DFT results

gas-phase dissociation Mn(iPr-amd) → Mn + iPr-amd, iPr-amd: N,N'-diisopropylacetamidinato / PBE0-D3(BJ)//ωB97X-D3(BJ) (remark: not checked against measurements) / bond dissociation energy at 0 K: 2.92 eV
gas-phase dissociative electron attachment e⁻ + ZnMe(nBu) → ZnMe⁻ + nBu / PBE0-D3(BJ)//ωB97X-D3(BJ) (remark: not checked against measurements) / 0 K thermochemical threshold energy: 2.04 eV
BN (space group F-43m), interstitial O / r2SCAN with HSE06 band edges (remark: a lower state may be missing) / upper limit of the stable charge-state range: 1 e
bare W(110) surface, ordered monolayer of the thiol C11H22S (R-SH → RS* + ½ H2, R = undec-10-enyl), packing density 3.54 molecules/nm², 1 per supercell / rev-vdW-DF2 (remark: not checked against measurements) / reaction energy per molecule relative to the uncoated surface and gas-phase molecules (negative = favorable): -3.32 eV / area-normalized reaction energy with respect to the uncoated substrate and the vapor (negative values favorable): -11.7 eV/nm² / bare-substrate work function: 5.07 eV
aqueous [BiCl$_{2}$(OH)(H$_{2}$O)$_{2}$] complex, distorted square-based pyramid, 2S+1 = 1 / ωB97M-V/SMD//B3LYP-D4 with no outer waters / WBI_min(Bi–Cl): 0.59 / largest Bi–Cl Wiberg bond order: 0.61 / Bi–OH Wiberg bond index: 0.69 / Wiberg bond index between bismuth and the aqua ligand: 0.16
single Ti atom on unsupported 1H-phase WSe$_{2}$ monolayer with one substitutional O at an upper-face Se site / HSE06+rVV10 on r2SCAN+rVV10 geometries (remark: the same calculation in r2SCAN+rVV10 missed its lab check) / energy at the penetration transition state, referenced to the free atom: -0.51 eV / saddle-point energy for permeation through the sheet, relative to an adatom on the pristine sheet: 0.85 eV
one V atom on a free-standing trigonal-prismatic (1H) WS$_{2}$ monolayer lacking one S atom in the upper face and the S atom directly beneath it, adatom binding site, substrate supercell of 79 atoms / r2SCAN+rVV10 / HOMO level, with the atom-side vacuum level as zero: -5.28 eV / lowest unoccupied eigenvalue aligned to the electrostatic vacuum potential on the atom's side: -4.13 eV
Ge dangling bond with two Ge and one O back bonds near the Ge(001)/HfO$_{2}$ interface, 0.3 Å above the lower Ge(001)/HfO$_{2}$ interface, in the Ge, interface 2 / HSE06 (remark: one site in one model; this method missed its lab check) / isotropic 73Ge hyperfine splitting constant of the atom bearing the most spin density, in the 0 charge state: -293.2 MHz
gaseous Ge(NH2)3, name: triamidogermanium / r2SCAN-D4//ωB97X-D3(BJ) (remark: not checked against measurements) / vertical ionization energy: 7.14 eV / first adiabatic ionization energy: 6.21 eV / vertical electron affinity EA_v: 0.64 eV / EA_ad: 1.36 eV / first VDE of the corresponding monoanion: 1.79 eV
interstitial H near the interface of Al2O3 on 4H-SiC(0001), 4.9 Å into the amorphous Al2O3 from interface 1, the Si face, (0001), of 4H-SiC against Al2O3, bonded to 1 O at charge +1, bonded to 2 Al at charge -1, Fermi level at the VBM of 4H-SiC, against H2 molecules / HSE06 (remark: one site in one model; not checked against measurements) / defect formation energy in charge state +1: -1.02 eV / defect formation energy in charge state 0: 2.66 eV
the reaction Ru(Me-amd)2* → Ru(CH3NC(CH3)NCH2)(Me-amd)* + H* on Ru(10-11), Me-amd: N,N'-dimethylacetamidinate / RPBE//rev-vdW-DF2 (remark: this method puts whole depositions too far uphill) / ΔE$_{r}$ (each adsorbed species calculated separately): -0.21 eV
aqueous cleavage of the Si-C bond of Si(OH)3-C≡CH (a cluster model of a low-k film, as made or after a plasma) by acid hydrolysis with H3O⁺, plus 3 explicit H2O, etchant conc. 1 M, proceeding associatively on a path other than the lowest found / ωB97M-V/C-PCM//B3LYP-D4 (remark: this method missed its lab check; probably too high, as the hydronium must stay beside the bond) / Δ‡G at 25 °C (greatest increase from the reactants or any preceding local minimum): 154.4 kJ mol⁻¹
In-Ga-Zn oxide (amorphous, 1:3:6 metal atomic ratio), O atom (of a hydroxyl; neighbours Ga at 2.01 Å (which has 4 O), Zn at 2.07 Å (4 O), In at 2.27 Å (5 O); H at 1.013 Å; 1.01 Å from the defect) at interstitial H (charge +1; as a hydroxyl; nearest metals Ga at 2.4 Å, In at 2.6 Å, In at 2.6 Å, Zn at 2.7 Å and Zn at 2.9 Å), broadened by 1 eV, energy scale aligned to the experimental peak of ZnO / r2SCAN with half a core hole (remark: such values missed their lab check; a learned potential made the glass) / oxygen K-edge photoabsorption onset (defined by σ reaching 0.25 Mb): 533.32 eV / E$_{centroid}$ (O K-edge XAS, 528–548 eV): 540.30 eV / location of the 1st of 2 maxima in the O K-edge absorption cross-section: 537.2 eV / O K-edge photoabsorption peak location (no. 2 of 2): 540.7 eV
a shorted capacitor of polar (Pca21) Hf0.5Zr0.5O2 (001) between Ni(110) electrodes, 8 cation planes thick, ordered alloy, fcc Ni strained to fit the film, abrupt single-domain model, polarization counted from cubic fluorite, planes counted from the interface that the polarization points away from / r2SCAN+rVV10 (remark: not checked against measurements) / mean Bader charge per cation in cation plane 7: 2.67 e / mean Bader charge per cation in cation plane 8: 2.42 e
clean Rh(111) surface, reacted PCl3 (split into P (on Rh) and 3 × Cl (on Rh)), at a coverage of 1.01/nm² / r2SCAN on r2SCAN+rVV10 geometries (remark: other products may be lower) / work function with the adsorbate present: 5.16 eV
the gas-phase oxidative addition Rh(Me-amd)(CO) + NH3 → RhH(Me-amd)(NH2)(CO), Me-amd: N,N'-dimethylacetamidinate / PBE0-D3(BJ)//ωB97X-D3(BJ) (remark: the same calculation in ωB97M-V missed its lab check on transition metals' reaction enthalpies; a species has a lower, rearranged form) / H(products) − H(reactants) at 298 K: -32.9 kJ mol⁻¹
SiO$_{2}$(101) (α-cristobalite, 4.9 single silanols/nm²), band of the bend of OH bonded to Si (mixed with the Si-O stretch of OH bonded to Si; the higher in wavenumber of 2 such; 4 modes per cell) at the reacting site after the step Hf-O-H* + HfCl4 → Hf-O-HfCl3* + HCl (earlier: HfCl4 binds at O-H and loses Cl as HCl, then H2O replaces the grafted group's Cl with OH, releasing HCl (three times)), computational cell 1.6 nm² in area / PBEsol (remark: such values missed their lab check in r2SCAN+rVV10; the product may have lower forms) / harmonic freq. (intensity-weighted avg.): 915 cm⁻¹
(111)-oriented TiN with O on every N site of the next growth layer and H attached to one of every three such O atoms, F atom (bonded to C; one of 6 alike) of intact adsorbed hexafluoroacetylacetone (enol), at a coverage of 1.08/nm² / PBEsol ΔSCF on r2SCAN+rVV10 geometries (remark: its lab check passed, but had no case like this; an idealized termination; a bond of the surface opens) / F 1s core-level binding energy (CLBE, Fermi-level reference, aligned to one measured peak): 687.84 eV
organosilicate glass (SiCOH) with 25% of its bridges as Si-CH$_{2}$-Si (Si$_{32}$C$_{16}$O$_{48}$H$_{32}$ model), reaction Si-C + H2O → Si-OH + H-C of one molecule with one Si-C bond, pre-reactive complex, one typical scissile bond (1.86 Å), attack at Si bearing 3 O and 1 C, leaving-group C attached to 2 H and 2 Si at 106°, 109° and 117° to the scissile bond / r2SCAN+rVV10 (remark: the glass is a bond-switching model) / Si(attacked)–C(leaving) distance: 1.85 Å / Si···O separation of the attacked centre and the guest molecule's O: 3.56 Å / interatomic distance between the reacting molecule's O and the migrating H: 0.97 Å / d(C_leaving–H_transferred): 3.85 Å
2H-MoTe2 (space group P63/mmc), Nb on Mo's site, in the growth that favours it most, with chemical potentials relative to the elements of -0.93 eV for Nb and -0.2 eV for Mo / r2SCAN+rVV10 with HSE06 band edges + a hydrogenic model with r2SCAN's band mass (remark: not checked against measurements) / defect formation energy at the valence band maximum (q = 0): 0.38 eV
180° domain wall parallel to (31$\bar{4}$0) in GaN (wurtzite, P6_3mc), at -2% biaxial strain transverse to the polar axis, IDB* domain wall, kink-to-kink distance 3½ cells, step carried by the kinks already present / r2SCAN+rVV10 / avg. Ga bond length, mid-domain: 1.924 Å / mean bond length of Ga at the wall: 1.916 Å / average bond distance around Ga in the transition state of domain-wall migration: 1.914 Å
gas-phase reaction SeH(NiPr2) → Se + HNiPr2 / PBE0-D3(BJ) (remark: not checked against measurements) / molar enthalpy of reaction, Δ_rH_m, at 298 K: 120.5 kJ mol⁻¹ / reaction entropy change at 298 K, 1 bar: 136 J/(mol K)
the gas-phase reaction In(dmap)3 → In(dmap)2 + dmap, dmap: 1-dimethylamino-2-propoxo / a collision-limit estimate on PBE0-D3(BJ) (remark: not checked against measurements) / log10 of an upper bound on the high-pressure rate constant in s⁻¹ at 200 °C: -13.4 / log10 of an upper bound on the high-pressure rate constant in s⁻¹ at 300 °C: -7.3 / log10 of an upper bound on the high-pressure rate constant in s⁻¹ at 400 °C: -2.9
isolated system of one neutral potassium atom and one neutral silver atom, lowest state found, E(AB) − E(A) − E(B) / scalar-relativistic LDA (remark: not checked against measurements) / interatomic potential at 0.6 Å: 918.3 eV / interatomic potential at 0.7 Å: 536.9 eV / interatomic potential at 0.8 Å: 315.6 eV / interatomic potential at 0.9 Å: 192.4 eV / interatomic potential at 1 Å: 121.7 eV / interatomic potential at 1.1 Å: 78.96 eV
cubic Pt (space group Fm$\bar{3}$m, No. 225), freestanding 1.36-nm-thick (111)-oriented thin film, 6 ML, T = 300 K, I ∥ [1$\bar{2}$1] / PBEsol (remark: not checked against measurements) / ballistic electrical conductance per unit transverse length: 30.9 G₀/nm / ballistic electrical conductance divided by cross-section area: 1.76 ×10¹⁵ S/m² / ballistic conductance per unit area relative to bulk: 0.814 / conductivity relative to bulk at the same constant relaxation time: 0.729
sinoite (Si$_{2}$N$_{2}$O), Ti$_{i}$, lowest-energy state along the hop path / r²SCAN (remark: a rival form or path lies close; the supercell may bias an open shell's anisotropy; not checked against measurements) / lowest principal value of the elastic dipole tensor for q = +2, E$_{F}$ = E$_{VBM}$ (positive = expansive): -10.4 eV / elastic dipole tensor, middle principal component, q = +2, E$_{F}$ at VBM, positive if the defect expands the lattice: -6.1 eV / largest eigenvalue of the defect force-dipole tensor at charge +2, with the Fermi level at the valence band edge (positive when the defect expands the lattice): -1.3 eV
aminated monoclinic HfO2(001), with 3.8 bridging NH2 and 3.8 bridging OH per nm², surface Hf atom (bonded to 5 O and N; 1.3 Å below the surface's top heavy atom; one of 4 alike) / r2SCAN+rVV10 (remark: the surface is metastable, as it has a lower form) / shortest Hf-O bond distance: 1.98 Å / longest Hf-O bond distance: 2.20 Å / bond length d(Hf-N): 2.20 Å
bare (111) surface of Cu$_{2}$O, ordered monolayer of the sulfonic acid C10H5F17O3S (R-SO3H → RSO3* + H*, R = 1H,1H,2H,2H-perfluorodecyl, H* on a surface anion), packing density 1.61 molecules/nm², 1 per supercell / rev-vdW-DF2 (remark: this kind of calculation missed its lab check; such tilts were far too large; a non-stoichiometric surface may be more stable; includes a rearrangement of the surface) / chain tilt with respect to the substrate normal: 68 deg
a-InGaZnO$_{4}$ (low density, 5.53 g/cc), In atom (neighbours O at 2.08, 2.12, 2.15, 2.22 and 2.31 Å; H at 1.91 Å; nearest metal Zn at 3.12 Å; 1.91 Å from the defect) at an O vacancy holding two H (charge +2; as one H on metal and a hydroxyl; the missing O was bonded to 4 In; nearest metals In at 2.3 Å, In at 2.3 Å, In at 2.3 Å, In at 2.6 Å and Ga at 3.6 Å) / HSE06 ΔSCF on r2SCAN geometries (remark: not checked against measurements; a learned potential made the glass; without the cell's charged background, about 0.2 eV higher per unit of positive charge) / In 3d BE shift vs. mean In BE of the defect-free film: 0.23 eV
threefold-coordinated Ge site (two Ge neighbors, one O neighbor) with H added to its dangling bond near the Al$_{2}$O$_{3}$/Ge(001) boundary, depth 0.8 Å in the Ge, upper (001) face against Al$_{2}$O$_{3}$, interface 1 / HSE06 (remark: one site in one model; shallow levels aren't counted; a lower structure may be missing) / charge state of lowest formation energy over the whole Ge band gap: 0.00 e
Si(110) covered with hydrogen except at the reacting site, band of the Si-Si stretch of SiH2 bonded to two Si (mixed with the Si-Si stretch of SiH3 bonded to Si; motion of the slab's own bonds; one mode per cell) at the reacting site after the step Si2H6(g) → Si2H5* + H* (at two bonded surface atoms (bare Si and bare Si)), computational cell 1.3 nm² in area / PBEsol (remark: not checked against measurements; the product may have lower forms) / infrared intensity I$_{⊥}$ (per cell, field perpendicular to the surface plane): 0.0 km/mol
orthorhombic CaGa (space group Cmcm, No. 63), structure optimized with r2SCAN, axes chosen so that b > c > a / LAK (remark: the lattice has imaginary phonons at 295 K in one or more functionals) / v$_{F}$ (Fermi-surface average): 6.77 ×10⁵ m/s